CsSi8H [P2_1/m, monoclinic] by HSE06 with independent particles -> absorption coefficient at 193 nm on HSE06's bands 172.10 per μm
diphosphorus pentoxide [C2/c, monoclinic] by r2SCAN -> bulk modulus 72 GPa; vs experiment: P2O5 (amorphous): bulk modulus = 24.8 GPa (293 K)
Gd2Y2O4TeF2 [P21/c] by r2SCAN -> formation energy -3.73 eV per atom
CdZnGa3As3S2 [Pmn21] by r2SCAN -> bulk modulus 70 GPa
cesium tetrabromogallate (211) [Pnma, orthorhombic] by r2SCAN (remark: perhaps lowered by a distortion) -> surface energy 0.08 J/m²
SrLaSe2 [P4/mmm, tetragonal] by r2SCAN -> computed band gap 0.00 eV
LiSi7B6 [Cmce] by r2SCAN -> bulk modulus 112 GPa
Rb3AgAu3 [Imm2] by r2SCAN+rVV10 -> formation energy -0.15 eV per atom